{"compound": "tetragonal Co9 Fe1 V2", "space_group": "P4/mmm", "method": "r²SCAN", "electrons per atom (filled shells, V 3d)": 3.9, "band centre from the Fermi level (filled shells, V 3d) [eV]": -2.85, "electrons per atom (filled shells, Fe 3d)": 6.7, "band centre from the Fermi level (filled shells, Fe 3d) [eV]": -3.13, "electrons per atom (filled shells, Co 3d)": 7.8, "band centre from the Fermi level (filled shells, Co 3d) [eV]": -2.61}
{"compound": "monoclinic C₂H₄AgN₅O₅", "space_group": "Cc", "method": "r²SCAN+rVV10", "electrons per atom (filled shells, Ag 4d)": 9.9, "band centre from the valence band top (filled shells, Ag 4d) [eV]": -1.21, "electrons per atom (filled shells, C 2p)": 1.7, "band centre from the valence band top (filled shells, C 2p) [eV]": -7.20, "electrons per atom (filled shells, O 2p)": 4.6, "band centre from the valence band top (filled shells, O 2p) [eV]": -3.85}
{"compound": "orthorhombic Mg1 P2", "space_group": "Pna2₁", "method": "r²SCAN", "electrons per atom (filled shells, P 3p)": 3.9, "band centre from the valence band top (filled shells, P 3p) [eV]": -2.95}
{"compound": "orthorhombic Ba7 S5 Sb1", "space_group": "Cmcm", "method": "r²SCAN+rVV10", "electrons per atom (filled shells, S 3p)": 5.5, "band centre from the Fermi level (filled shells, S 3p) [eV]": -3.50}
{"compound": "orthorhombic Ba2 Zn3", "space_group": "Immm", "method": "r²SCAN", "electrons per atom (filled shells, Ba 5p)": 6.0, "band centre from the Fermi level (filled shells, Ba 5p) [eV]": -14.28, "electrons per atom (filled shells, Zn 3d)": 10, "band centre from the Fermi level (filled shells, Zn 3d) [eV]": -7.27}
{"compound": "La3Fe2Cu2Si4", "space_group": "Immm", "method": "r²SCAN", "electrons per atom (filled shells, Cu 3d)": 9.7, "band centre from the Fermi level (filled shells, Cu 3d) [eV]": -3.43, "electrons per atom (filled shells, Si 3p)": 3.2, "band centre from the Fermi level (filled shells, Si 3p) [eV]": -2.71}
{"compound": "cubic perovskite RbMgF₃", "method": "r²SCAN", "electrons per atom (filled shells, Rb 4p)": 6.0, "band centre from the valence band top (filled shells, Rb 4p) [eV]": -6.28, "electrons per atom (filled shells, F 2p)": 5.8, "band centre from the valence band top (filled shells, F 2p) [eV]": -1.05}
{"compound": "monoclinic Ge1 Pt2 Y2", "space_group": "C2/c", "method": "r²SCAN", "electrons per atom (filled shells, Y 4d)": 2.0, "band centre from the Fermi level (filled shells, Y 4d) [eV]": -2.92, "electrons per atom (filled shells, Pt 5d)": 9.0, "band centre from the Fermi level (filled shells, Pt 5d) [eV]": -3.87, "electrons per atom (filled shells, Ge 4s)": 1.4, "band centre from the Fermi level (filled shells, Ge 4s) [eV]": -9.14}
{"compound": "tetragonal Cr1 Ge1 Pd14", "space_group": "P4/mmm", "method": "r²SCAN", "electrons per atom (filled shells, Cr 3d)": 4.8, "band centre from the Fermi level (filled shells, Cr 3d) [eV]": -1.85, "electrons per atom (filled shells, Pd 4d)": 9.3, "band centre from the Fermi level (filled shells, Pd 4d) [eV]": -2.63, "electrons per atom (filled shells, Ge 4s)": 1.4, "band centre from the Fermi level (filled shells, Ge 4s) [eV]": -9.10}
{"compound": "LaRuGa2", "space_group": "P21/m", "method": "r²SCAN", "electrons per atom (filled shells, Ga 4s)": 1.0, "band centre from the Fermi level (filled shells, Ga 4s) [eV]": -6.80, "electrons per atom (filled shells, Ga 4p)": 2.0, "band centre from the Fermi level (filled shells, Ga 4p) [eV]": -2.96}
{"compound": "Dy3Zn11", "space_group": "Immm", "method": "r²SCAN", "electrons per atom (filled shells, Dy 5d)": 3.0, "band centre from the Fermi level (filled shells, Dy 5d) [eV]": -2.18, "electrons per atom (filled shells, Zn 3d)": 10, "band centre from the Fermi level (filled shells, Zn 3d) [eV]": -7.51}
{"compound": "CoNiRh4Ga2", "space_group": "P4/mmm", "method": "r²SCAN", "electrons per atom (filled shells, Ga 4s)": 1.2, "band centre from the Fermi level (filled shells, Ga 4s) [eV]": -7.33, "electrons per atom (filled shells, Ga 4p)": 2.3, "band centre from the Fermi level (filled shells, Ga 4p) [eV]": -4.02}
{"compound": "LiYSiO4", "space_group": "Pnma", "method": "r²SCAN", "electrons per atom (filled shells, Y 4d)": 1.1, "band centre from the valence band top (filled shells, Y 4d) [eV]": -2.68, "electrons per atom (filled shells, Si 3p)": 0.9, "band centre from the valence band top (filled shells, Si 3p) [eV]": -3.60, "electrons per atom (filled shells, O 2p)": 5.1, "band centre from the valence band top (filled shells, O 2p) [eV]": -2.01}
{"compound": "Ba2P2TeO9", "space_group": "P-1", "method": "r²SCAN", "electrons per atom (filled shells, Te 5p)": 1.9, "band centre from the valence band top (filled shells, Te 5p) [eV]": -4.79, "electrons per atom (filled shells, O 2p)": 5.1, "band centre from the valence band top (filled shells, O 2p) [eV]": -2.62}
{"compound": "triclinic C₅H₆N₁₀O", "space_group": "P1̄", "method": "r²SCAN+rVV10", "electrons per atom (filled shells, C 2p)": 2.1, "band centre from the valence band top (filled shells, C 2p) [eV]": -6.55, "electrons per atom (filled shells, H 1s)": 0.5, "band centre from the valence band top (filled shells, H 1s) [eV]": -7.68, "electrons per atom (filled shells, O 2p)": 3.8, "band centre from the valence band top (filled shells, O 2p) [eV]": -6.03}
{"compound": "orthorhombic Cs2 Se5", "space_group": "P2₁2₁2₁", "method": "r²SCAN+rVV10", "electrons per atom (filled shells, Cs 5p)": 6.0, "band centre from the valence band top (filled shells, Cs 5p) [eV]": -8.11, "electrons per atom (filled shells, Se 4p)": 4.4, "band centre from the valence band top (filled shells, Se 4p) [eV]": -2.55}
{"compound": "tetragonal Ag1 Ba2 Pt3 Sb4", "space_group": "P4̄m2", "method": "r²SCAN+rVV10", "electrons per atom (filled shells, Ba 5p)": 6.0, "band centre from the Fermi level (filled shells, Ba 5p) [eV]": -13.45, "electrons per atom (filled shells, Pt 5d)": 9.2, "band centre from the Fermi level (filled shells, Pt 5d) [eV]": -3.38, "electrons per atom (filled shells, Ag 4d)": 9.8, "band centre from the Fermi level (filled shells, Ag 4d) [eV]": -5.13}
{"compound": "orthorhombic Ga3 Mn1 Sc2", "space_group": "Fmmm", "method": "r²SCAN", "electrons per atom (filled shells, Sc 3d)": 1.9, "band centre from the Fermi level (filled shells, Sc 3d) [eV]": -1.85, "electrons per atom (filled shells, Mn 3d)": 5.6, "band centre from the Fermi level (filled shells, Mn 3d) [eV]": -3.05, "electrons per atom (filled shells, Ga 4s)": 1.1, "band centre from the Fermi level (filled shells, Ga 4s) [eV]": -6.92}
{"compound": "orthorhombic Hf2 La3 N3 O4", "space_group": "Imm2", "method": "r²SCAN", "electrons per atom (filled shells, O 2p)": 4.8, "band centre from the valence band top (filled shells, O 2p) [eV]": -3.30, "electrons per atom (filled shells, N 2p)": 4.1, "band centre from the valence band top (filled shells, N 2p) [eV]": -1.76}
{"compound": "tetragonal Fe4 Ge2 Sc1", "space_group": "P4₂/mnm", "method": "r²SCAN", "electrons per atom (filled shells, Sc 3d)": 1.9, "band centre from the Fermi level (filled shells, Sc 3d) [eV]": -2.05, "electrons per atom (filled shells, Fe 3d)": 6.8, "band centre from the Fermi level (filled shells, Fe 3d) [eV]": -2.71, "electrons per atom (filled shells, Ge 4s)": 1.4, "band centre from the Fermi level (filled shells, Ge 4s) [eV]": -9.59}
{"compound": "orthorhombic Br4 Ge1 K2", "space_group": "Fdd2", "method": "r²SCAN+rVV10", "electrons per atom (filled shells, K 3p)": 6.0, "band centre from the valence band top (filled shells, K 3p) [eV]": -12.41, "electrons per atom (filled shells, Ge 4s)": 1.9, "band centre from the valence band top (filled shells, Ge 4s) [eV]": -5.78, "electrons per atom (filled shells, Ge 4p)": 1.7, "electrons per atom (filled shells, Br 4p)": 5.5}
{"compound": "TbScGe", "space_group": "I4/mmm", "method": "r²SCAN", "electrons per atom (filled shells, Ge 4p)": 3.3, "band centre from the Fermi level (filled shells, Ge 4p) [eV]": -2.23}
{"compound": "BiSb", "space_group": "R3m", "method": "r²SCAN+rVV10", "electrons per atom (filled shells, Bi 6s)": 1.9, "band centre from the Fermi level (filled shells, Bi 6s) [eV]": -11.09, "electrons per atom (filled shells, Bi 6p)": 2.9, "band centre from the Fermi level (filled shells, Bi 6p) [eV]": -3.22, "electrons per atom (filled shells, Sb 5s)": 1.8, "band centre from the Fermi level (filled shells, Sb 5s) [eV]": -9.14}
{"compound": "tetragonal Al1 Ga3 Rh4 Y2", "space_group": "P4̄m2", "method": "r²SCAN", "electrons per atom (filled shells, Ga 4p)": 2.2, "band centre from the Fermi level (filled shells, Ga 4p) [eV]": -3.13, "electrons per atom (filled shells, Al 3p)": 1.9, "band centre from the Fermi level (filled shells, Al 3p) [eV]": -3.48}